Calculations on Ta2SbO6F3 (space group I222, #23) with r²SCAN yield a total magnetic moment per atom of 0.00 μB per atom.
Calculations on hR24-WB3 (space group R-3m, #166) with r²SCAN yield a total magnetic moment per atom of 0.00 μB per atom.